{"formula": "Nb3SI4Br3", "sg": "P3m1", "xc": "r2SCAN+rVV10", "hole mass (in the ab plane) [m_e]": 5.9, "hole mass (along c) [m_e]": 9.3}
{"formula": "Ca₂PdIn₆", "sg": "P3̄m1", "xc": "r2SCAN meta-GGA", "absorption of a small sphere in water (400 to 700 nm) [μm²/μm³]": 18, "absorption of a small sphere in water (700 to 1350 nm) [μm²/μm³]": 3.2}
{"formula": "V₅O₄(BO₃)₂", "sg": "P2₁2₁2", "xc": "r2SCAN+U", "field gradient Vzz (B) [×10²¹ V/m²]": 2.86, "field gradient's asymmetry (B)": 0.10, "quadrupole coupling size (B) [MHz]": 2.81, "highest NQR line (B) [MHz]": 1.41}
{"formula": "Y₄Pt₂O", "sg": "P2₁/m", "xc": "r2SCAN meta-GGA", "states at the Fermi level [per eV per atom]": 0.69}
{"formula": "AgTaWO₆", "sg": "R3", "xc": "HSE06 hybrid DFT", "computed band gap [eV]": 3.2}
{"formula": "NiRh₄Cu", "sg": "P4/mmm", "xc": "r2SCAN meta-GGA", "nearest neighbours (Ni–Rh) [Å]": 2.60, "nearest neighbours (Rh–Cu) [Å]": 2.62}
{"formula": "Li₅Cr₂N₅", "sg": "P1̄", "xc": "r2SCAN meta-GGA", "formation energy [eV/atom]": -0.7}
{"formula": "RbKCrS₃", "sg": "C2/c", "xc": "r2SCAN+rVV10", "magnetic moment [μB/atom]": 0.3}
{"formula": "V₁₂Co₃Ni", "sg": "Pmmm", "xc": "r2SCAN meta-GGA", "magnetic moment [μB/atom]": 0.0}
{"formula": "Ru₂TaSi", "sg": "I4/mmm", "xc": "r2SCAN meta-GGA", "field gradient Vzz (Ru) [×10²¹ V/m²]": 3.12, "field gradient's asymmetry (Ru)": 0.00, "quadrupole coupling size (Ru) [MHz]": 34.7, "highest NQR line (Ru) [MHz]": 10.4, "field gradient Vzz (Ta) [×10²¹ V/m²]": -1.45, "field gradient's asymmetry (Ta)": 0.00}
{"formula": "TlCuF₅", "sg": "C2/c", "xc": "r2SCAN meta-GGA", "energy above hull [meV/atom]": 35, "cohesive energy [eV/atom]": 3.38, "density [g/cm³]": 5.97, "formation energy with spin-orbit coupling [eV/atom]": -1.878}
{"formula": "ZnNiAlO₄", "sg": "C2/c", "xc": "r2SCAN+U", "computed least direct gap [eV]": 0.66}